## FeRuSr4O8 [Cmmm, #65], neutral Sr self-interstitial (Sr_{i}), 28 atoms/cell
DFT (r2SCAN) results
electronic DOS in a window of about ±0.4 eV centered on the Fermi energy: 0.158 states/eV per atom
spin polarization ratio near the Fermi energy: -97.99 %
net μ_spin per cell: 14 Bohr magnetons
largest on-site spin moment: 3.850 Bohr magnetons

## rorisite (CaFCl) [P4/nmm, #129], neutral Cl monovacancy (VCl), 24-atom simulation cell, +1.2% equibiaxial strain parallel to (001)
r2SCAN+rVV10 results
net μ_spin per cell: 1 Bohr magnetons
largest on-site spin moment: 0.022 Bohr magnetons

## Al2CuPt3 [P4/mmm, #123]
optB88-vdW results
electronic DOS in a window of about ±0.4 eV centered on the Fermi energy: 0.316 states/eV per atom

## AlNaF4(110) surface [Cmcm, #63], thickness t = 7.1 Å
DFT (r2SCAN) results
E_surf: 0.60 J/m^2

## MgH2OCl2 [Pnma], (100) surface, 13.2 Å film
DFT (PBEsol) results
ionization energy: 7.27 eV

## CoNiCu3 [R3m], (11-20) surface, 5.0 Å film
DFT (PBEsol) results
E_surf: 2.30 J/m^2

## B2 PdCu [Pm-3m], Si substituting for Pd, 1 in 16
hybrid DFT (HSE06) results
substitution energy: -0.47 eV

## LaScPt2Ge2 [P-3m1], (10-10) surface, 11.3 Å film
DFT (r2SCAN) results
remark: doubtful: it includes the strain energy of another functional's geometry
E_surf: 1.73 J/m^2